Computed values

According to optB88-vdW//rev-vdW-DF2, adsorbed NiHCl on Ni(111) (remark: the same calculation in rev-vdW-DF2 missed its lab check) has a formation energy (against Ni(s) and HCl(g)) of -0.98 eV.

At the r2SCAN meta-GGA level, chlorine incorporated in place of oxygen in an amorphous oxide of In, Ga and Zn in the atomic ratio 2:1:2 (Fermi energy at the conduction band edge, ½Cl2 and ½O2 reference states, O site formerly bound to Ga (1.80 Å), Zn (1.96 Å), In (2.10 Å)) (remark: a learned potential made the glass; not checked against measurements; one site in one model; in a larger cell the conduction band may take its electrons) shows a formation energy (charge -1) of 5.90 eV.

According to RPBE//rev-vdW-DF2, adsorbed BH2 on Ru(10-11) (remark: the same calculation in rev-vdW-DF2 missed its lab check) has a formation energy (against BH3(g) and H2(g)) of -2.20 eV.

At the HISS level, fluorine incorporated in place of oxygen in an amorphous oxide of In, Ga and Zn in the atomic ratio 1:3:2 (average over sites, Fermi energy at the conduction band bottom, with respect to ½F2 and ½O2) (remark: a learned potential made the glass; not checked against measurements; some of its traps are shallow in r2SCAN, and may ionise in a larger cell) shows a formation energy (charge -1) of 0.33 eV.